Within r2SCAN+SOC, tetragonal AuRh3Zn2 in P4/mmm is found to have a calculated bandgap of 0.00 eV. CsIn2ClBr2 in I4/mmm was studied in GW (G₀W₀@r2SCAN), where its calculated bandgap equals 3.52 eV. Sc3IrGa2Al3 in P-62m was studied in N12, where its calculated bandgap equals 0.00 eV. Within HSE06, trigonal HgMgS2 in P3m1 (under uniaxial strain of +2.25% in the [1-100] direction, other dimensions fixed) is found to have a calculated bandgap of 1.43 eV. Within HSE06, Al3PSb2 in Imm2 (+1.5% biaxial strain in the (001) plane) is found to have a calculated bandgap of 1.47 eV. Within HSE06+D3(BJ), monoclinic ruthenium diselenide in C2/m (sheared by +3.6% between the [001] and [010] axes) is found to have a calculated bandgap of 0.00 eV. In experiments on unstrained RuSe2 (Pa-3), the band gap is 0.9 eV. Within LDA, hexagonal Al5W in P6322 is found to have a calculated bandgap of 0.00 eV. Within r²SCAN, HfPt2Au in I4/mmm (-1% biaxial strain in the (001) plane) is found to have a calculated bandgap of 0.00 eV.